[PBE0-D3(BJ)//ωB97X-D3(BJ)] SF4 + O⁺ + 2e⁻ channel in the electron ionization of gas-phase SOF4 (remark: not checked against measurements): thermochemical threshold at 0 K = 17.48 eV
[r2SCAN+rVV10] initially bare amorphous HfO2, after replacing 2.5 O per nm² by 2 Br each, reaction O(surface) + 2 HBr(g) → 2 Br(surface) + H2O(g), 1.20 nm² cell (remark: not checked against measurements; a rebuilt layer, which a real surface needn't reach; one patch of a glass that a learned potential made): mean energy of reaction for building up this coverage from zero = -2.05 eV, average reaction energy from 0.8 per nm² to this coverage = -1.62 eV
[r2SCAN molecular dynamics] bare Si(100) p(2x2) slab with tilted dimers, one impact of a neutral 25 eV Ar atom, incident along the normal, on a line that passes 1.31 Å from Si 0.7 Å below the top and 0.90 Å from Si 1.4 Å below the top, slab at 0 K (remark: one trajectory, not a mean): max. Ar depth relative to the highest host atom (positive below, negative above) = 1.31 Å, smallest projectile–Si internuclear distance during the collision = 1.71 Å, largest kinetic energy acquired by a recoiling Si atom of the target = 8.99 eV
[B2GP-PLYP-D3(BJ)//ωB97X-D3(BJ)] dissociative electron capture by gaseous WO(NH2)2 to form the WO(NH2)⁻ anion and neutral NH2 (remark: not checked against measurements; a ground state's spin is unsure): thermochemical threshold at 0 K = 3.49 eV
[transition-state theory on r2SCAN-D4//PBE0-D3(BJ)] gas-phase reaction BMe2(OiPr) → BHMe2 + Me2CO (remark: not checked against measurements): log10 of the high-pressure-limit unimolecular rate constant k∞ in s⁻¹ at 200 °C = -8.6, log10 of the high-pressure-limit unimolecular rate constant k∞ in s⁻¹ at 300 °C = -4.7, log10 of the high-pressure-limit unimolecular rate constant k∞ in s⁻¹ at 400 °C = -2.0
[hybrid DFT (HSE06)] Zr-substitutional Ta in freestanding ML 1T-ZrS2 (remark: such values missed their lab check): (+/0) donor level above the valence band = 1.59 eV, (+/0) donor level below the conduction band = 0.47 eV, (+1/0) transition level referenced to vacuum = -5.52 eV
[DFT (PBEsol)] Mo3Al (Pm-3n), antisite disorder, long-range order parameter 0.75, where 1 is ordered and 0 random: density ρ = 8.74 g/cm3, ΔV/V_0 vs. the defect-free crystal with equal site count (uncertainty ≥ 0.5 percentage points) = 1.1 %
[HSE06 on r2SCAN geometries] amorphous In-Ga oxide (In:Ga = 2:1), O atom (bonded to 3 In at 2.09 to 2.15 Å), defect-free, quenched sample 1 (remark: such values missed their lab check; a learned potential made the glass): ¹⁷O QCC (C_Q) = 5.30 MHz
[PBE0-D3(BJ) on r2SCAN+rVV10 geometries] amorphous organosilicate dielectric (SiCOH) with a CH2 bridge fraction of 0.25 (model composition Si32C16O48H32), one NO molecule, lowest-energy site in one cell, centered 2.3 Å from the nearest atom of the pristine glass, shortest contact N–H 2.57 Å (remark: not checked against measurements; the glass is a bond-switching model; the search can miss sites where the gas takes an electron or reacts): ΔE_sol (free gas → dissolved state, negative if exothermic) = -0.24 eV
[B2GP-PLYP-D3(BJ)//ωB97X-D3(BJ)] dissociative electron attachment to gas-phase VF4 yielding VF3⁻ + F (remark: not checked against measurements; a structure keeps a stray imaginary mode): thermochemical threshold at 0 K = 2.87 eV
[rev-vdW-DF2] Ge in place of one Si atom 4.5 Å below the Mo/Si-terminated tetragonal MoSi2(110) surface (remark: this method missed its lab check on pure metals): substitution energy E_sub (Ge on the Si site, elemental solid reference states) = 0.63 eV
[HSE06-D3//r2SCAN+rVV10] benzene adsorbed on hydroxylated monoclinic ZrO2(-111), with 4.5 bridging OH per nm², undissociated, 0.75 molecules/nm² (remark: not checked against measurements): adsorption energy E_ads (negative = exothermic) = -0.92 eV
[PBE0-D3(BJ)//ωB97X-D3(BJ)] formation of the CO⁺/Ru(CO)2(PH3)⁻ ion pair in electron collisions with free Ru(CO)3(PH3) molecules (remark: not checked against measurements): thermochemical threshold at 0 K = 14.63 eV
[optB88-vdW//rev-vdW-DF2] reaction Ni(acac)* → Ni* + acac* on Al/Ni-terminated NiAl(110), acac: acetylacetonate (remark: the same calculation in rev-vdW-DF2 missed its lab check): energy barrier for the surface reaction from the adsorbed initial state = 0.60 eV
[r2SCAN+rVV10//rev-vdW-DF2] Si/Ti-terminated Ti5Si3(0001) with an adlayer of C atoms, surface cell area 1.44 nm² (remark: not checked against measurements; the surface itself rearranges; run without spin, with rev-vdW-DF2's change with spin added): mean energy of formation per adsorbate from CH4(g) and H2(g) at 4.9 per nm² = 0.44 eV, mean energy of formation per adsorbate from CH4(g) and H2(g) at 6.3 per nm² = 0.77 eV, mean energy of formation per adsorbate from CH4(g) and H2(g) at 10.4 per nm² = 1.26 eV, mean energy of formation per adsorbate from CH4(g) and H2(g) at 14.6 per nm² = 1.51 eV
[r2SCAN+rVV10 with HSE06 band edges] trigonal Te (P3121, trigonal), zinc in an interstitial position (remark: an unsure finite-size correction; a lower state may be missing; spin-orbit coupling matters here, and is left out; this method missed its lab check): (2+/0) transition level above the valence band = 0.41 eV, (2+/0) transition level below the conduction band = 0.20 eV
[hybrid DFT (HSE06)] AlSb (F-43m), Sn on Sb's site, charge -1: d(Sn–Al) for the 4 closest Al atoms = 2.62 Å, force constant k of the Sn–Al stretch (4 nearest Al atoms) = 6.2 eV/Å²
[r2SCAN+rVV10] amorphous Si36N22C28H54 (SiCN:H, [H] = 39 at.%), one CH4 molecule, transition-state geometry, bottleneck of one supercell, Si13C10N3 ring, centered 1.67 Å from the nearest atom of the pristine host, shortest guest–host distance 1.75 Å for H···H (remark: the glass is a bond-switching model): q_Bader(molecule) = -0.01 e, greatest distance between bonded atoms of the molecule = 1.090 Å, maximum atomic displacement of the glass = 1.29 Å, ΔE_strain of the amorphous host = 0.48 eV
[hybrid DFT (HSE06)] near-interface trivalent silicon (two Si back bonds, one O back bond), HfSiO4 on Si(001), 0.7 Å inside the Si from interface 1, where its top (001) surface meets HfSiO4 (remark: one site in one model): net magnetic moment (spin only) in charge state 0 = 1 μ_B, nearest-neighbor distance of the Si atom, to O, charge state 0 = 1.67 Å, IAO charge of the Si atom, charge state 0 = 0.49 e, largest atomic Hirshfeld spin population, on Si, charge state 0 = 0.56 μ_B
[r2SCAN+rVV10] monolayer MoS2, after adsorbing 8.6 Cl per nm², reaction Cl(g) → Cl(surface), 1.40 nm² cell (remark: not checked against measurements; a rebuilt layer, which a real surface needn't reach): mean energy of reaction for building up this coverage from zero = -1.29 eV
[DFT (r2SCAN)] O vacancy with added H near the amorphous Al2O3/amorphous InGaZnO4 interface, 1.2 Å deep in a-Al2O3, measured from interface 1 (remark: one site in one model; a metastable level in HSE06; the glass itself may hold the carrier; the passivant doesn't stay bonded at the defect; includes a wider rearrangement of the stack; the same calculation in HSE06 missed its lab check): thermodynamic transition level ε(+2/+1) relative to the valence band maximum of amorphous InGaZnO4 = 1.09 eV
[LAK on r2SCAN geometries] amorphous In-Ga-Zn oxide (In:Ga:Zn = 3:1:2), O atom (neighbours Ga at 1.85 Å (which has 3 O), In at 2.17 Å (6 O), In at 2.22 Å (6 O); 3.18 Å from the defect) at an O vacancy (charge +1; the missing O was bonded to 2 In, 1 Ga and 1 Zn; nearest metals Ga at 1.8 Å, In at 2.2 Å, In at 2.6 Å, Zn at 2.7 Å and Ga at 3.7 Å) (remark: not checked against measurements; a learned potential made the glass; it may ionize in a larger cell; this form is never the stable one in HSE06): contact hyperfine parameter for O-17 = -47.4 MHz, smallest-magnitude principal value of the ¹⁷O hyperfine tensor = -37.2 MHz, intermediate-magnitude principal value of the ¹⁷O hyperfine tensor = -37.3 MHz, principal ¹⁷O HFCC (largest in magnitude) = -67.9 MHz
[DD-RSH-CAM] HfZrO4 (P-1), C on Hf's site, an ordered alloy (remark: this charge state isn't settled): distance between C and its nearest neighbor O in the +4 charge state = 1.25 Å, off-center distance of the C dopant, charge state +4 = 1.28 Å, distance between C and its nearest neighbor O in the +3 charge state = 1.26 Å, off-center distance of the C dopant, charge state +3 = 1.38 Å, distance between C and its nearest neighbor O in the +1 charge state = 1.26 Å, off-center distance of the C dopant, charge state +1 = 1.34 Å
[RPBE//rev-vdW-DF2] the reaction O2* → 2 O* on Ru/Si-terminated CsCl-type RuSi(110) (remark: not checked against measurements): energy change of the surface reaction, each species adsorbed on its own = -3.43 eV